formula & space group & functional & remark & electron effective mass m* [m₀] \\
\hline
RbK2TlBr4 & P2/m & WC & - & 0.57 \\
PbHgSTe & Pmm2, no. 25 & HSE06 hybrid DFT & - & 0.41 \\
CaSrSTe & R3m, no. 160 & HSE06 hybrid DFT & - & 0.38 \\
CdPb$_{2}$S$_{3}$ & Immm, no. 71 & HSE06 hybrid DFT & doubtful & 0.21 \\
BeHg3S2Se2 & Fmm2 & HSE06 hybrid DFT & - & 0.10 \\
ZrRuFeSi & F$\bar{4}$3m, no. 216 & r2SCAN+rVV10 & doubtful & 0.71 \\
Y2AlGaO4S2 & I4mm & rev-vdW-DF2 & - & 0.30 \\
RbCdIrI$_{4}$Cl$_{2}$ & C2, no. 5 & BEEF-vdW & - & 1.49 \\